wurtzite ZnO [P63mc], Mg on Zn's site next to Mg on Zn's site, charge 0, atom: O with 2 Mg at 1.96 Å and 2 Zn at 1.97 Å, 2.0 Å from the defect by PBEsol ΔSCF on r2SCAN geometries (remark: such values missed their lab check) -> O 1s core-electron binding energy shift (ΔCEBE) relative to the pristine lattice -0.18 eV
amorphous InGaZnO4 quenched at 270 K/ps, O atom (neighbours Ga at 1.87 Å (which has 4 O), In at 2.12 Å (4 O), In at 2.16 Å (5 O); 2.61 Å from the defect) at an O vacancy holding one H (charge +1; as H on metal; the missing O was bonded to 2 In, 1 Ga and 1 Zn; nearest metals Ga at 1.8 Å, In at 2.2 Å, In at 2.3 Å, Zn at 2.4 Å and In at 3.6 Å) by HSE06 ΔSCF on r2SCAN geometries (remark: not checked against measurements; a learned potential made the glass; without the cell's charged background, about 0.2 eV higher per unit of positive charge) -> ΔBE(O 1s) relative to the O mean in the defect-free film 0.62 eV
baddeleyite-type hafnium dioxide, Bi substituting for Hf, charge -1, atom: O with 3 Hf at 2.11 to 2.20 Å and 1 Bi at 2.43 Å, 2.4 Å from the defect by PBEsol ΔSCF on r2SCAN geometries (remark: such values missed their lab check) -> O 1s core-level shift relative to the same site in the perfect crystal -0.58 eV, ΔEB(O 1s) relative to the perfect-crystal O site average -0.34 eV
4H-silicon carbide [P6_3mc], B substituting for Si complexed with an interstitial O atom, 4H polytype, charge -1, on the Si site with 4 C at 1.89 to 1.90 Å, atom: O with 1 C at 1.42 Å and 1 B at 1.43 Å, part of the defect by PBEsol ΔSCF on r2SCAN geometries (remark: such values missed their lab check) -> ΔEB(O 1s) relative to O_C (q = +2) -2.75 eV
Ga2O3 in the amorphous phase, O atom (neighbours Ga at 1.84 Å (which has 4 O), Ga at 1.95 Å (5 O), Ga at 1.99 Å (6 O)), defect-free, melt-quenched sample 1 by r2SCAN ΔSCF (remark: not checked against measurements; a learned potential made the glass) -> ΔBE(O 1s) relative to the O mean in the defect-free film -0.35 eV
monoclinic ZrO2(010) slab contacted on both sides by TiN(001), with a surplus of 5.5 O atoms nm⁻², O atom (bonded to 5 Ti at 2.08 to 2.33 Å; 0.1 Å from the defect's centre; in the electrode's outer plane) at an N vacancy (in the electrode's outer plane) in a stack by r2SCAN ΔSCF (remark: atoms' shifts narrowly missed their lab check; one small model of the interface; includes a wider rearrangement of the stack; atoms move off their sites; the shift's zero is unsure by a few tenths of an eV) -> O 1s binding energy shift referenced to the average in defect-free monoclinic ZrO2(010) at 3–5.5 Å from the metal -0.05 eV
SiO2/Si(001) (model 3), O atom (bonded to 2 Si at 1.61 to 1.68 Å with an angle of 134°; 3.3 Å from the defect's centre; 0.8 Å into the amorphous SiO2 from the interface) at a Si dangling bond (backed by three Si) (charge -1; 0.6 Å into the Si from the interface) in a stack by HSE06 ΔSCF (remark: atoms' shifts narrowly missed their lab check; one small model of the interface) -> EB − ⟨EB⟩ for O 1s (average taken inside the amorphous SiO2 without the defect) -1.70 eV
amorphous SiO2 with 4.1 OH groups/nm², O atom (in C2H8NOSi; bonded to H and Si; accepting an H bond from O, donating an H bond to O) of the adsorbed product of the step O-SiH(NMe2)2* + H2O → O-SiH(NMe2)(OH)* + HNMe2 (earlier: SiH(NMe2)3 binds at O-H and loses NMe2 as HNMe2), coverage 0.69 × 10¹⁴ cm⁻² by r2SCAN ΔSCF on r2SCAN+rVV10 geometries (remark: not checked against measurements; one small patch, and a learned potential made the glass; the surface is metastable, as it has a lower form; the product may have lower forms) -> XPS chemical shift of O 1s vs. O bonded to 2 H in H2O(g) -1.84 eV, initial-state term of ΔEB(O 1s) relative to O attached to 2 H in H2O gas 0.42 eV, core-hole screening part of the O 1s CLS relative to O coordinated to 2 H in an isolated H2O molecule -2.26 eV
amorphous In2O3, O atom (neighbours In at 2.03 Å (which has 4 O), In at 2.08 Å (6 O), In at 2.09 Å (5 O); 2.72 Å from the defect) at an O vacancy holding one H (charge +1; as H on metal; the missing O was bonded to 4 In; nearest metals In at 2.0 Å, In at 2.1 Å, In at 2.4 Å, In at 2.4 Å and In at 3.7 Å) by r2SCAN ΔSCF (remark: not checked against measurements; a learned potential made the glass; without the cell's charged background, about 0.2 eV higher per unit of positive charge) -> ΔBE(O 1s) relative to the O mean in the defect-free film 0.13 eV
SiO2 on the polar faces of 4H-SiC (model 2), O atom (bonded to 1 C at 1.46 Å and 1 Si at 1.63 Å with an angle of 128°; 0.7 Å into the amorphous SiO2 from the interface at the C face (000-1) of 4H-SiC) in a stack by HSE06 ΔSCF (remark: atoms' shifts narrowly missed their lab check; one small model of the interface) -> O 1s BE shift (reference: mean peak position inside the amorphous SiO2 film) -0.36 eV
amorphous Ga-Zn-O with Ga:Zn = 1:1, O atom (neighbours Ga at 1.85 Å (which has 3 O), Ga at 1.88 Å (4 O), Zn at 1.92 Å (3 O); 2.8 Å from the defect) at an O vacancy (charge 0; the missing O was bonded to 2 Ga and 2 Zn; nearest metals Zn at 1.7 Å, Ga at 1.8 Å, Ga at 1.8 Å, Zn at 2.6 Å and Zn at 3.1 Å) by LAK ΔSCF on r2SCAN geometries (remark: not checked against measurements; a learned potential made the glass) -> ΔBE(O 1s) relative to the O mean in the defect-free film 0.72 eV
bare Cu(111), O atom (bonded to C, and to Cu of the surface) of intact adsorbed acetic acid, coverage 1.14 per nm² by r2SCAN ΔSCF on r2SCAN+rVV10 geometries (remark: not checked against measurements) -> ΔEB(O 1s) relative to C-bonded O in AcOH gas with the surface's pre-adsorption work function added -1.13 eV, initial-state contribution to the O 1s core-level shift relative to O bonded to C in gas-phase AcOH, with the work function of the adsorbate-free surface added 1.83 eV, final-state contribution to the O 1s core-level shift relative to O bonded to C in gas-phase AcOH, with the work function of the adsorbate-free surface added -2.96 eV
metal-insulator-metal stack (amorphous SiO2, Mo(110) electrodes, O excess of 1.8 atoms/nm²), O atom (bonded to 1 Si at 1.66 Å and 2 Mo at 2.11 to 2.29 Å; 1.7 Å into the amorphous SiO2 from the electrode's outer plane) in a stack by r2SCAN ΔSCF (remark: atoms' shifts narrowly missed their lab check; one small model of the interface; the stack has a lower, rebuilt form; the shift's zero is unsure by a few tenths of an eV) -> O 1s binding energy shift relative to the average in amorphous SiO2 at 3 to 5.5 Å from the metal -1.94 eV
amorphous In-Ga-Zn oxide (In:Ga:Zn = 1:1:2), O atom (of a hydroxyl; neighbours Zn at 2.01 Å (which has 4 O), Zn at 2.08 Å (5 O), In at 2.36 Å (6 O); H at 0.970 Å; 0.97 Å from the defect) at interstitial H (charge +1; as a hydroxyl; nearest metals Zn at 2.4 Å, Zn at 2.6 Å, Zn at 2.9 Å, In at 2.9 Å and In at 3.4 Å) by r2SCAN ΔSCF (remark: a learned potential made the glass; without the cell's charged background, about 0.2 eV higher per unit of positive charge) -> ΔBE(O 1s) relative to the O mean in the defect-free film 1.95 eV
amorphous InGaZnO_x (In/Ga/Zn molar ratio 5/1/3), O atom (neighbours Zn at 1.98 Å (which has 6 O), In at 2.07 Å (6 O), In at 2.11 Å (6 O)), defect-free, melt-quenched sample 1 by HSE06 ΔSCF on r2SCAN geometries (remark: not checked against measurements; a learned potential made the glass) -> ΔBE(O 1s) relative to the O mean in the defect-free film -0.92 eV
O-precovered Ru(0001) (0.25 ML, hcp sites, 2×2), O atom (bonded to C, and to 2 Ru of the surface) of intact adsorbed HCHO, coverage 0.99 × 10¹⁴ cm⁻² by r2SCAN ΔSCF on r2SCAN+rVV10 geometries (remark: not checked against measurements) -> ΔEB(O 1s) relative to C-bonded O in HCHO gas with the surface's pre-adsorption work function added -3.73 eV, initial-state contribution to the O 1s core-level shift relative to O bonded to C in gas-phase HCHO, with the work function of the adsorbate-free surface added 1.32 eV, final-state contribution to the O 1s core-level shift relative to O bonded to C in gas-phase HCHO, with the work function of the adsorbate-free surface added -5.05 eV
HfO2 on SiO2 (both amorphous), O atom (bonded to 3 Hf at 1.99 to 2.07 Å; 3.7 Å from the defect's centre; 3.3 Å into the amorphous HfO2 from the interface) at an O vacancy (charge 0; 5.5 Å into the amorphous HfO2 from the interface) in a stack by r2SCAN ΔSCF on HSE06 geometries (remark: atoms' shifts narrowly missed their lab check; one small model of the interface) -> O 1s core-level shift (CLS) referenced to the same atom in the defect-free cell -0.04 eV
bare Al(111) slab, O atom (bonded to O, and to Al of the surface; one of 2 alike) of intact adsorbed O3, coverage 0.91 × 10¹⁴ cm⁻² by PBEsol ΔSCF on r2SCAN+rVV10 geometries (remark: not checked against measurements; at best metastable, as a reacted form is lower) -> ΔEB(O 1s) vs. O bonded to O in O3(g), Φ of the adsorbate-free surface added -6.81 eV
Si4O5N2/Si(001), O atom (bonded to 2 Si at 1.63 to 1.65 Å with an angle of 121°; 5.3 Å from the defect's centre; 1.9 Å into the Si from the interface) at interstitial H (charge -1; 0.7 Å into the Si from the interface) in a stack by r2SCAN ΔSCF on HSE06 geometries (remark: atoms' shifts narrowly missed their lab check; one small model of the interface; includes this model's interface dipole) -> EB − ⟨EB⟩ for O 1s (average taken inside the amorphous Si4O5N2 without the defect) -1.65 eV
bare Mo(110) slab, O atom (bonded to C and Si) of intact adsorbed Si(OEt)4, coverage 0.89 × 10¹⁴ cm⁻² by RPBE ΔSCF on r2SCAN+rVV10 geometries (remark: not checked against measurements; partly dissociated, with a bond stretched by over 18%; the hole is probably overscreened in this small cell) -> core-level O 1s binding-energy shift (relative to O bonded to C and Si in gaseous Si(OEt)4, after adding the adsorbate-free surface's work function) -0.84 eV
amorphous In-Zn-O with In:Zn = 1:1, O atom (of a hydroxyl; neighbours Zn at 2.05 Å (which has 4 O), In at 2.11 Å (4 O); H at 0.977 Å; 0.98 Å from the defect) at an O vacancy holding two H (charge +2; as one H on metal and a hydroxyl; the missing O was bonded to 4 In; nearest metals In at 1.9 Å, In at 2.2 Å, In at 2.3 Å, In at 2.3 Å and Zn at 3.5 Å) by r2SCAN ΔSCF (remark: a learned potential made the glass; without the cell's charged background, about 0.2 eV higher per unit of positive charge) -> ΔBE(O 1s) relative to the O mean in the defect-free film 1.88 eV
HfO2 on Al2O3 (both amorphous), O atom (bonded to 4 Hf at 2.11 to 2.53 Å; 4.5 Å from the defect's centre; 3.4 Å into the amorphous HfO2 from the interface) at an O vacancy (charge +2; 4.1 Å into the amorphous HfO2 from the interface) in a stack by HSE06 ΔSCF (remark: atoms' shifts narrowly missed their lab check; one small model of the interface) -> O 1s core-level shift (CLS) referenced to the same atom in the defect-free cell 0.35 eV
amorphous In-Ga-Zn oxide (In:Ga:Zn = 4:2:3), O atom (neighbours Ga at 1.94 Å (which has 5 O), Ga at 2.00 Å (5 O), In at 2.18 Å (5 O), In at 2.22 Å (6 O)), defect-free, quenched sample 1 by LAK ΔSCF on r2SCAN geometries (remark: not checked against measurements; a learned potential made the glass) -> ΔBE(O 1s) relative to the O mean in the defect-free film 0.03 eV
alpha-quartz GeO2 [P3121], Mg on Ge's site, charge -2, atom: O with 1 Ge at 1.69 Å and 1 Mg at 1.93 Å, 1.9 Å from the defect by HSE06 ΔSCF on r2SCAN geometries (remark: such values missed their lab check) -> O 1s core-electron binding energy shift (ΔCEBE) relative to the pristine lattice -3.27 eV